Computed values

Task: estimate the HSE06 result for the silicon–tantalum complex (Si_Hf–Ta_Hf) in HfZrO4 (space group Pc) (polar orthorhombic phase, Hf and Zr in alternate (001) planes, charge 0, spin 1/2, about C1 symmetry, nucleus: O with 2 Zr at 2.08 to 2.13 Å and 1 Ta at 2.14 Å, 2.14 Å from the atom with the most spin) (remark: this charge is never the stable one).
Answer: ¹⁷O Fermi contact term 1.19 MHz, anisotropic part b of the ¹⁷O hyperfine interaction (A∥ = a_iso + 2b) -4.35 MHz, ¹⁷O quadrupolar coupling constant CQ 1.00 MHz, EFG asymmetry parameter η 0.46, Voronoi spin population of the atom 0.041 electrons and l = 1 component of the spin population in the atom's PAW sphere 0.009 electrons

Q: What does r2SCAN ΔSCF on r2SCAN+rVV10 geometries give for a C atom (in CHO2; bonded to H and 2 O) of reacted HCOOH (split into CHO2 (on Hf) and H (on O)) on surface-hydroxylated m-HfO2(001) (7.6 OH_br/nm²) (at a coverage of 0.95/nm²) (remark: not checked against measurements; other products may be lower; less sure, as electrons probably drifted into a level that the hole pulls down)?
A: The C 1s core-electron binding energy shift (ΔCEBE) from C attached to H and 2 O in gaseous HCOOH is -2.06 eV and the screening contribution to the C 1s CLS with respect to C bonded to H and 2 O in HCOOH(g) is -1.88 eV.

Task: estimate the RPBE//rev-vdW-DF2 result for the reaction Ta(CH3O)2(NH2)* → Ta(CH3OH)(CH3O)(NH)* on N-terminated ε-TaN(10-11) (remark: this method puts whole depositions too far uphill).
Answer: reaction energy at infinite separation of the adsorbed species 1.01 eV

Task: estimate the HSE06 result for a rhenium atom occupying an aluminum lattice site in α-Al2O3 (space group R-3c) (total magnetic moment 1 μB for q = -1 and 0 μB for q = -2) (remark: such energies were too low in their lab check).
Answer: vertical photoionization energy for electron emission from charge state -2 2.20 eV and vertical luminescence energy for valence-band hole capture, initial defect charge -2 5.91 eV

Q: What does harmonic transition-state theory on optB88-vdW//rev-vdW-DF2 give for the reaction Ru(CH3)Cp(CO)2* → Ru(cyclo[CCHCHCHCH])(CH3)(CO)2* + H* on Ru(0001) precovered with 6.3 CH3 per nm² (supercell area of 1.59 nm²) (remark: the same calculation in rev-vdW-DF2 missed its lab check on clean surfaces' barriers; the layer rearranges into a higher form than its reference, and a lower one may exist; the search may have missed a lower arrangement of the layer; any barrier to entering the layer is left out; may be too fast, as any rise to the separated fragments isn't counted)?
A: The common logarithm of the reaction probability per surface collision from the gas phase at 300 °C, layer blocking not included is -0.1.

Task: estimate the r2SCAN+rVV10 result for an interstitial silver atom in AlSb (remark: the guest may have taken a host atom's site; this charge state isn't settled).
Answer: minimum Ag–Al interatomic distance in charge state -1 2.53 Å

Task: estimate the HSE06 result for a regular Si–Si bond carrying 2 additional F atoms, near the SiO2/Si-strained Si0.5Ge0.5(001) interface (z = 1.6 Å into Si0.5Ge0.5, with z = 0 at interface 1) (remark: one site in one model; one charge is only metastable; its depth differs with its charge; this method missed its lab check).
Answer: thermodynamic charge-state transition energy (+2/0) from the valence band top of Si0.5Ge0.5 -0.78 eV and thermodynamic charge-state transition energy (+1/0) from the valence band top of Si0.5Ge0.5 -1.04 eV

Task: estimate the PW6B95-D3(BJ)//ωB97X-D3(BJ) result for the gas-phase ligand-transfer reaction leading from HfF4 + Al(N(CH3)2)3 to Hf(N(CH3)2)F3 + Al(N(CH3)2)2F (remark: not checked against measurements).
Answer: ΔrH(298 K) -2.7 kJ/mol

Q: What does r2SCAN give for one B atom captured by the N monovacancy in Ta2N (space group P-31m) (lowest-energy N site) (remark: not checked against measurements; the lowest interstitial has a host atom off its site, which may take a high barrier to reach; in the undisturbed crystal it would dissolve less, bind to vacancies more strongly and perhaps move faster)?
A: The log₁₀ cv for 50% B trapping at 100 °C (cv in vacancies per host atom) is -29.5, the log₁₀ cv for 50% B trapping at 400 °C (cv in vacancies per host atom) is -16.2 and the log₁₀ cv for 50% B trapping at 800 °C (cv in vacancies per host atom) is -10.1.

Q: What does HSE06 give for a Ge dangling bond (backed by two Ge and one O) near the interface of Al2O3 on Ge(001) (0.3 Å into the Ge from interface 2, the lower (001) face of Ge against Al2O3, total charge 0, reaction: Ge-H + H′2 → Ge-H′ + HH′) (remark: one path at one site in one model; not checked against measurements)?
A: The EFS − EIS is 0.00 eV.

Task: estimate the ωB97M-V/SMD//B3LYP-D4 with no outer waters result for [HgBr(H2O)4]⁺ in aqueous solution (distorted square-pyramidal environment, total spin 0).
Answer: Wiberg bond order of the Hg–Br bond 0.53, minimum Hg–water Wiberg bond order 0.06 and WBI_max(Hg–OH₂) 0.14

Task: estimate the rev-vdW-DF2 result for the loss of one H atom from adsorbed N2H4 to the Mo(110) surface, leaving NH2NH* and H*, at a chlorine precoverage of 5.3 atoms per nm² (supercell area of 1.12 nm²) (remark: this method missed its lab check on clean surfaces' barriers; the layer rearranges into a higher form than its reference, and a lower one may exist; any barrier to entering the layer is left out).
Answer: transition-state energy relative to the gas-phase reactant -0.77 eV

Task: estimate the HSE06 result for a palladium atom occupying a germanium lattice site in α-GeSe (space group Pnma).
Answer: 0–0 transition energy for electron capture starting from charge state 0 0.76 eV, Franck-Condon shift dFC for capture of an electron by a center of charge 0 0.23 eV, mean phonon energy ħω for electron capture at q = 0 21 meV, lower bound to the Huang-Rhys S factor for electron capture at a centre in charge state 0 10.6, classical NMP barrier (e⁻ capture, initial charge state 0) 0.31 eV and luminescence band maximum for radiative capture of an electron by the defect with charge 0 0.53 eV

Task: estimate the HSE06 result for nitrogen incorporated in place of oxygen in an amorphous oxide of In, Ga and Zn in the atomic ratio 2:3:1 (averaged across sites) (remark: a learned potential made the glass; not checked against measurements, and a related check on crystals missed; a single hole may be bound too weakly).
Answer: effective electron correlation energy (U) -0.35 eV

Q: What does rev-vdW-DF2 give for the Ga_Co defect 3.8 Å beneath the Co/Si-terminated (110) surface of CoSi2 (remark: this method missed its lab check on pure metals)?
A: The substitution energy of Ga for Co (Ga referenced to gas-phase GaH3 minus 3/2 H2, Co to ferromagnetic bulk Co) is 0.86 eV.

Task: estimate the ωB97X-D3(BJ) result for the formation of Rh(SiH2Cl)(CO)4 from RhH(CO)4 and SiHCl via gas-phase insertion.
Answer: S(products) − S(reactants) at 298 K and 1 bar -170.7 J/(mol K) and ZPE correction to ΔH_rxn 11.5 kJ/mol

Task: estimate the rev-vdW-DF2 result for H2O on Rh(111) with 2.5 Me-amd nm⁻² preadsorbed (1.57 nm² cell, Me-amd: N,N'-dimethylacetamidinate).
Answer: q_Bader(ads) -0.07 e, ΔΦ_ads 0.21 eV and harmonic ν_max of the adsorbate 3614 cm⁻¹

Task: estimate the RPBE-D3//r2SCAN+rVV10 result for CHF3 on hydroxylated β-Ga2O3(010) (5.8 terminal and 5.8 bridging OH per nm²) (coverage 0.73 × 10¹⁴ cm⁻², molecular state) (remark: not checked against measurements).
Answer: Ead (negative values indicate attraction to the surface) -0.35 eV

Q: What does G0W0@ωB97X-D3(BJ)//ωB97X-D3(BJ) give for gaseous VCl3(OSiMe3) (name: trichloro(trimethylsiloxo)vanadium) (remark: not checked against measurements)?
A: The binding energy of the occupied level numbered 1 from the HOMO, degenerate sets counted once is 9.3 eV, the binding energy of the occupied level numbered 2 from the HOMO, degenerate sets counted once is 11.1 eV, the binding energy of the occupied level numbered 3 from the HOMO, degenerate sets counted once is 11.2 eV, the binding energy of the occupied level numbered 4 from the HOMO, degenerate sets counted once is 11.3 eV, the binding energy of the occupied level numbered 5 from the HOMO, degenerate sets counted once is 11.7 eV and the binding energy of the occupied level numbered 6 from the HOMO, degenerate sets counted once is 12.4 eV.

Q: What does PBEsol give for the band of the Si-Ge stretch of GeH3 bonded to Si (mixed with the motion of the slab's own bonds; 2 modes per cell) at the reacting site after the step Ge2H6(g) → GeH3* + GeH3* (at an adatom and the nearest rest atom (bare Si and bare Si)) on clean Si(111) 2×2 adatom reconstruction (1.5 nm² surface cell) (remark: the product may have lower forms)?
A: The average interatomic distance in the bonds that stretch is 2.384 Å.

Task: estimate the r2SCAN result for an interstitial zinc atom in AlAs (at the global minimum of its migration energy profile) (remark: a rival form or path lies close; not checked against measurements).
Answer: triply degenerate eigenvalue of the elastic dipole tensor (q = 0, > 0 for dilatation of the crystal) 6.0 eV

Task: estimate the r2SCAN result for V_O defect in the interface region of Al2O3 on In0.5Ga0.5As(110) (0.3 Å into the amorphous Al2O3 from interface 1, the upper (110) face of In0.5Ga0.5As against Al2O3, total charge 0, reaction: the O vacancy + H2 → 2 H on its cations) (remark: one path at one site in one model; only H's modes are counted; not checked against measurements).
Answer: ZPE(TS) − ZPE(initial state), H isotope -0.036 eV, zero-point energy contribution to the forward reaction barrier for deuterium -0.026 eV, ΔZPE of the reverse barrier with hydrogen -0.084 eV, change in reverse barrier height due to zero-point energy, D case -0.060 eV, zero-point energy of the products minus that of the reactants, with hydrogen 0.048 eV and difference in zero-point energy between products and reactants, with deuterium 0.034 eV

Q: What does rev-vdW-DF2 give for Si2Cl6 adsorbed on Si-terminated tetragonal MoSi2(112) precovered with 1.8 C6H6 per nm² (supercell area of 1.65 nm²)?
A: The q_Bader(ads) is -0.04 e, the ΔΦ_ads is -0.06 eV and the harmonic ν_max of the adsorbate is 595 cm⁻¹.

Q: What does r2SCAN give for palladium diffusion via vacancies in Ni2Al3 (space group P-3m1) (occupying the Al lattice site, associated with a missing Al atom) (remark: not checked against measurements; activation energies built on it missed their lab check)?
A: The activation energy for migration within the (001) plane is 1.19 eV, the upper limit on the migration energy for diffusion in all three dimensions is 1.88 eV and the highest saddle-point energy for solute jumps, relative to the most stable solute–vacancy pair is 1.19 eV.